{"compound": "SnCuAc", "space_group": "#194", "method": "r²SCAN", "density [g cm⁻³]": 8.27, "decomposition energy ΔEd (compound minus competing phases) [meV per atom]": 14, "E_coh per atom [eV/atom]": 4.18, "Fermi-level density of states [per eV per atom]": 0.39}
{"compound": "rock salt tantalum carbide", "method": "GGA-PBE", "density [g cm⁻³]": 14.30, "decomposition energy ΔEd (compound minus competing phases) [meV per atom]": -10, "E_coh per atom [eV/atom]": 8.59, "Fermi-level density of states [per eV per atom]": 0.32, "measured": "density = 14.5 g/cm³ (fcc), cohesive energy = 8.51 eV per atom (cubic, atomization energy from thermochemical data at 298 K)"}